Simulation summary

At the r2SCAN level, an Se-for-As substituted dangling-bond site (one As, one Ga and one In back-bond) near the interface of Al2O3 on the As-terminated In0.5Ga0.5As(001) surface (0.9 Å deep in In0.5Ga0.5As, interface 1, top As-terminated In0.5Ga0.5As(001)/Al2O3 interface) (remark: one site in one model; one charge is only metastable; includes a wider rearrangement of the stack; the same calculation in HSE06 missed its lab check) shows an energy of the 0/-2 transition level relative to the valence-band edge of In0.5Ga0.5As of 0.20 eV and an energy of the -1/-2 transition level relative to the valence-band edge of In0.5Ga0.5As of -0.16 eV.